First-principles data

AgGaO2 (Pna21), holes; HSE06+SOC (remark: The holes are so heavy that they may hop rather than move in bands, which the calculation assumes); Seebeck coefficient (1e+18 cm⁻³ doping, 600 K): 846 μV/K; Seebeck coefficient (1e+19 cm⁻³ doping, 600 K): 648 μV/K; Seebeck coefficient (1e+20 cm⁻³ doping, 600 K): 449 μV/K; Seebeck coefficient (1e+21 cm⁻³ doping, 600 K): 252 μV/K
Sr6TeSe2S3 (No. 12), holes; HSE06+SOC; maximum PF/τ at 300 K: 4.5 ×10¹⁰ W/(m K² s); maximum PF/τ at 600 K: 10 ×10¹⁰ W/(m K² s); maximum PF/τ at 900 K: 15 ×10¹⁰ W/(m K² s)
PdPtS2 (No. 53), evaluated at temperature T = 300 K; r2SCAN; lattice thermal conductivity along the a axis within a single 100 nm grain: 17 W m-1 K-1; b-axis lattice thermal conductivity of a single 100 nm grain: 15 W m-1 K-1; phonon thermal conductivity in the c direction inside one 100 nm grain: 17 W m-1 K-1
GdSI (No. 59), evaluated at temperature T = 300 K; r²SCAN+rVV10; median group speed of heat-carrying modes in the direction of best heat conduction: 1.2 km/s; median lifetime of heat-carrying phonons along the direction of highest thermal conductivity: 8.0 ps
YI3 (R-3), holes; HSE06+SOC; maximum PF/τ at 300 K with a Seebeck coefficient of at least 100 μV/K in magnitude: 6.5 ×10¹⁰ W/(m K² s)
MgRuSn4 (No. 140); r2SCAN; percentage lattice strain Δa/a at 1% volume dilatation: 0.34; percentage change in lattice constant c for a volume change of 1%: 0.33
GaAlTe3 (No. 9), holes; HSE06+SOC; maximum PF/τ at 300 K: 5.1 ×10¹⁰ W/(m K² s); maximum PF/τ at 600 K: 15 ×10¹⁰ W/(m K² s); maximum PF/τ at 900 K: 26 ×10¹⁰ W/(m K² s)
P2S7 (No. 14), free carriers (electrons); r²SCAN+SOC; maximum PF/τ at 300 K: 8.7 ×10¹⁰ W/(m K² s); maximum PF/τ at 600 K: 13 ×10¹⁰ W/(m K² s); maximum PF/τ at 900 K: 14 ×10¹⁰ W/(m K² s)
RbAsO2 (Pbcm), electrons; HSE06+SOC; maximum PF/τ at 300 K: 20 ×10¹⁰ W/(m K² s); maximum PF/τ at 600 K: 34 ×10¹⁰ W/(m K² s); maximum PF/τ at 900 K: 42 ×10¹⁰ W/(m K² s)
α-SnS (Pnma), at 600 K; r²SCAN+rVV10; median phonon MFP for thermal transport: 5.8 nm; thermal-conductivity-weighted median phonon group velocity: 1.7 km/s; median lifetime of heat-carrying phonons: 3.7 ps
CaPtO3 (Cmcm), at 600 K; r2SCAN; lattice thermal conductivity along the a axis within a single 100 nm grain: 17 W m-1 K-1; b-axis lattice thermal conductivity of a single 100 nm grain: 3.4 W m-1 K-1; phonon thermal conductivity in the c direction inside one 100 nm grain: 7.4 W m-1 K-1
TmSb (Fm-3m), holes; HSE06; Seebeck coefficient (1e+18 cm⁻³ doping, 900 K): -13 μV/K; Seebeck coefficient (1e+19 cm⁻³ doping, 900 K): -13 μV/K; Seebeck coefficient (1e+20 cm⁻³ doping, 900 K): -11 μV/K; Seebeck coefficient (1e+21 cm⁻³ doping, 900 K): 12 μV/K
V4Ni2N (No. 227), Ni 2p, reference: NiAl, in space group 221; r2SCAN; binding energy below the Fermi energy: 852.87 eV; core-level shift: 0.07 eV; core-level shift excluding final-state screening: 0.35 eV; final-state screening contribution to the chemical shift: -0.28 eV
Co2AlSi2 (No. 164), Al 2p, reference: aluminium, in space group 225; r2SCAN; binding energy below the Fermi energy: 72.07 eV; core-level shift: -0.63 eV; core-level shift excluding final-state screening: -1.03 eV; final-state screening contribution to the chemical shift: 0.40 eV
Sr2CaO3 (P-3m1); r2SCAN; implicit (volume expansion) part of the temperature derivative of the energy gap at 300 K: 0.03 meV/K; ΔEg from zero-point lattice expansion: 6 meV; thermal expansion contribution to the band gap renormalization at 300 K (including zero-point expansion): 13 meV
Mg2MoO4(SeO3) (No. 4), evaluated at temperature T = 600 K; r2SCAN; upper cut-off frequency enclosing 50% of the integrated spectral thermal conductivity κ(ω): 49 1/cm; upper cut-off frequency enclosing 90% of the integrated spectral thermal conductivity κ(ω): 322 1/cm